formula & case & method & remark & result \\
\hline
clean Pt(111) & one impact of a neutral 14.3 eV Xe atom, target at 0 K, bombarded at 45° to the normal, line of incidence 1.09 and 1.00 Å from two Pt atoms in the top surface plane & r2SCAN molecular dynamics & not checked against measurements; one trajectory, not a mean & KE of reflected Xe 7.25 eV; ratio of outgoing to incoming kinetic energy for scattered xenon 50.7 %; exit angle of the scattered Xe from the surface normal 59 deg; angle between the incoming and outgoing velocity vectors of the reflected xenon 78 deg \\
pyridine adsorbed on hydroxylated monoclinic HfO2(-111), with 2.3 terminal OH and 2.3 bridging OH per nm² & coverage 0.76 per nm², intact & r2SCAN+rVV10 & - & Q$_{Bader}$(adsorbate), net 0.08 e; vacuum energy level shift on adsorption -0.96 eV \\
Mg at the Σ5 (001) twist GB in fcc Cu & solute at its minimum-energy site, area per solute 0.64 nm² & r²SCAN & - & solute-to-nearest-Cu distance for the Mg solute 2.67 Å; Bader charge of solute Mg 1.59 e; atomic volume of the Mg solute (Voronoi) 13.9 Å^3 \\
w-AlN:Lu with Lu at 33.3% of cation sites & (0001) epitaxial film, -3% biaxial strain, alloy modeled by one Al$_{32}$Lu$_{16}$N$_{48}$ SQS, polarization reversal of 48 formula units along the lowest path found without constraints & r2SCAN+rVV10 & not checked against measurements & ferroelectric switching barrier 49.7 meV per formula unit \\
reaction SiH$_{2}$(a) → SiH(a) + H(a) on IrSi(011), Si termination, b < a < c axis convention & - & harmonic transition-state theory on RPBE//rev-vdW-DF2 & no saddle, as the path falls straight to the products & log10 k$_{fwd}$ (s⁻¹) at 200 °C 8.3; log10 k$_{fwd}$ (s⁻¹) at 300 °C 9.1; log10 k$_{fwd}$ (s⁻¹) at 400 °C 9.6; lg(k$_{rev}$/s⁻¹) at 300 °C, site-normalised, unit coverages 8.2 \\
CH$_{3}$NCH adsorbate on Ru(0001) & - & optB88-vdW//rev-vdW-DF2 & the same calculation in rev-vdW-DF2 missed its lab check & formation energy relative to CH$_{4}$(g), NH$_{3}$(g) and H$_{2}$(g) 1.26 eV \\
gaseous GeH2Br2 & name: dibromogermane & ωB97M-V//ωB97X-D3(BJ) & - & VIE 10.62 eV \\
N_O defect in a-In-Ga-Zn-O with a cation ratio of In:Ga:Zn = 3:2:1 & charge +1, as N bonded to an O, with O bonded to Zn at 2.14 Å, In at 2.31 Å, In at 2.55 Å, and N bonded to Ga at 1.96 Å, In at 2.11 Å, In at 2.18 Å & r²SCAN & a learned potential made the glass & d_O-N 1.522 Å; highest harmonic vibrational frequency of the defect atoms (host fixed) 812 1/cm; Bader partial charge on that oxygen -0.88 e; Bader partial charge on that nitrogen -0.95 e \\
amorphous In-Zn oxide (In:Zn = 1:1) & O atom (neighbours Zn at 1.96 Å (which has 4 O), In at 2.07 Å (5 O), In at 2.12 Å (5 O); 2.57 Å from the defect) at interstitial H (charge -1; as H on metal; nearest metals Zn at 1.7 Å, In at 1.8 Å, Zn at 2.7 Å, Zn at 2.8 Å and Zn at 2.8 Å) & r²SCAN & not checked against measurements; a learned potential made the glass; usually not the lowest form at this charge; without the cell's charged background, about 0.2 eV higher per unit of positive charge; with the core hole its sign may differ & ΔE$_{B}$(O 1s, initial state) with respect to the pristine-film O average -0.15 eV; initial-state oxygen 1s core-electron binding energy minus that of the same atom without the defect -0.59 eV \\
w-AlN:In with In at 33.3% of cation sites & Al$_{32}$In$_{16}$N$_{48}$ SQS (one configuration), (0001) film strained biaxially by -2%, homogeneous +P to -P or reverse switching through the layered hexagonal structure & r2SCAN+rVV10 & - & volume per cation site at the transition state 23.29 Å^3; transition-state c/a ratio 1.677; calculated VBM–CBM gap (at the transition state) 2.10 eV \\
GaAs(110) surface carrying 11.8 adsorbed chlorine atoms per nm², with no adsorbates beforehand & reaction HCl(g) → Cl(surface) + 1/2 H2(g), simulation cell with a 1.35 nm² cross-section parallel to the surface & rev-vdW-DF2//r2SCAN+rVV10 & r2SCAN+rVV10 missed its lab check on metals; a rebuilt layer, which a real surface needn't reach & average reaction energy from zero to this coverage -0.65 eV \\
cubic TiSrO$_{3}$ & Ta$_\text{i}$, chemical potentials referenced to the elemental phases & HSE & a lower state may be missing; an unsure finite-size correction; a hybrid suits this metal reservoir poorly; not checked against measurements & formation energy for E$_{F}$ in the middle of the band gap -1.77 eV; q minimizing the formation energy E$_{f}$(q) at E$_{F}$ = E$_{g}$/2 above the VBM 5 e; formation energy E$_{f}$ of the defect with charge +5 for a Fermi level at the top of the valence band -10.09 eV \\